Calculated properties

DD-PBE0 on HSE06 geometries predicts that Bi_{In} in bixbyite In2O3 in Ia-3, cubic (charge +1, spin 1/2, on the In site with 6 O at a mean 2.19 Å, about C2 symmetry, nucleus: In with 6 O at 2.13 to 2.22 Å, 3.89 Å from the atom with the most spin, mean of 2 alike) has a quadrupole coupling eQVzz/h of ¹¹⁵In of -102 MHz and a net spin on the atom (in its Voronoi cell) of 0.002 electrons. HSE06 hybrid DFT predicts that the Cl_{O}-F_{O} associate in m-ZrO2 (charge +1, spin 1/2, on the O site with 3 Zr at a mean 2.09 Å and the O site with 3 Zr at a mean 2.09 Å, about C1 symmetry, nucleus: Zr with 5 O at 2.11 to 2.21 Å, 1 F at 2.30 Å and 1 Cl at 2.45 Å, with the most spin) (remark: not checked against measurements) has a quadrupole coupling eQVzz/h of ⁹¹Zr of -45.7 MHz and a field-gradient asymmetry η of 0.56. PBEsol on r2SCAN geometries gives the recoil ejection of SiF from the surface of chlorine-terminated silicon (111) surface (one Cl per topmost atom) after replacing 2.6 chlorine atoms per square nanometer with fluorine (SiF group with 3 Si–Si bonds to the solid and its Si at 2.06 Å below the outermost atom, launched as a whole along the outward normal, 1.15 nm² surface cell, T = 0 K) (remark: the same calculation in r2SCAN missed its lab check on differences between elements' cohesive energies) a frozen-atom removal energy (to take neutral SiF far away with every atom frozen) of 5.97 eV. BEEF-vdW on rescaled rev-vdW-DF2 geometries predicts that Ni-for-Si substitution at one site 5.1 Å below the Si-terminated C49-TiSi2(021) surface (axes a < c < b) (remark: the same calculation in rev-vdW-DF2 missed its lab check on pure metals; the real surface would probably be partly covered by its own adatoms) has a substitution energy (Ni taken from ferromagnetic solid Ni, Si returned to solid Si) of 0.14 eV. PBEsol + non-self-consistent spin-orbit coupling on rescaled r2SCAN geometries gives a freestanding (0001) thin film (t = 1.76 nm) of NbSi2 in P6222, hexagonal (conduction along [11-20] at 300 K, 8 atomic planes thick) (remark: not checked against measurements) a ballistic conductance per width (Fermi level shifted by -0.2 eV) of 9.10 G₀/nm, a ballistic conductance per width (Fermi level shifted by -0.1 eV) of 9.10 G₀/nm, a ballistic conductance per width (Fermi level shifted by +0.1 eV) of 9.76 G₀/nm and a ballistic conductance per width (Fermi level shifted by +0.2 eV) of 9.20 G₀/nm. r2SCAN ΔSCF predicts that the B_{Si}-Va_{O} associate in hafnon (HfSiO4) (charge +1, atom: O with 1 B at 1.38 Å and 2 Hf at 2.21 to 2.40 Å, 1.4 Å from the defect) (remark: such values missed their lab check) has a core-level O 1s binding-energy shift (relative to the perfect crystal) of 0.41 eV, an initial-state part of the O 1s shift (relative to the perfect crystal) of 0.42 eV and a final-state (screening) part of the O 1s shift (relative to the perfect crystal) of -0.01 eV. optB86b-vdW on r2SCAN geometries gives palladium impurity atoms dissolved in W2C in P-31m, trigonal (rich limits from the elemental reference phases or the onset of spontaneous vacancy formation, neglecting secondary compound phases) (remark: not checked against measurements) an equilibrium activation energy of diffusion as an interstitial, from its most stable site (W-rich) of 4.55 eV and an equilibrium activation energy of diffusion as an interstitial, from its most stable site (C-rich) of 4.63 eV. r2SCAN meta-GGA gives B on N's site next to a vacancy of N in h-BN in P63/mmc (at the measured lattice, charge +1, atom: B with 3 B at 1.60 to 1.67 Å, part of the defect) (remark: leaves out electrons in basins with no nucleus) a Bader charge of B (ground state) of 0.49 e.